With rVV10, we obtain for a free-standing 2D crystal of SrGe2P2 (No. 166) (layer number N = 1) an electron affinity of 3.76 eV.

With EV93, we obtain for a free-standing 2D crystal of ZrF4 (zirconium tetrafluoride) (No. 68) (2-layer) an electron affinity of 3.54 eV.

With AM05, we obtain for the (11-20) surface of LaYZn2In2 (P-3m1) (9.3 Å film) (remark: doubtful: it includes the strain energy of another functional's geometry) a surface energy of 1.28 J/m2.

Calculations on a (100) slab of Cu2UGe2 (No. 139) (4.0 Å thick) with DFT-HSE06 yield a calculated band gap of 0.00 eV. As measured, bulk Cu2UGe2 (ThCr2Si2 type, I4/mmm) has a band gap of 0 eV (a metal, no gap).

With HSE06+D3, we obtain for In2Al5GaTe3SeS4 (Cm) a mean distance from Te to its 3 nearest neighbours of 2.655 Å and a mean distance from Se to its 3 nearest neighbours of 2.591 Å.

With DFT-HSE06, we obtain for a Rb_{Cs} center (next to 6 H) in Cs3H2Br (No. 164) (1 out of 12) a calculated widest gap near the Fermi level of 3.607 eV and a calculated gap between filled and empty levels of 3.607 eV.

With HSE12s, we obtain for Al4AuCuSc6 (No. 139) a calculated band gap of 0.00 eV.

With DFT-PBEsol, we obtain for Ge2SnSi2C3 (No. 1) a density of states within about 0.4 eV of the Fermi level of 0.174 states/eV per atom and an energy of mixing from Ge2Si3C3 and Ge2Sn3C3 in the Pm structure of 34.33 meV/atom.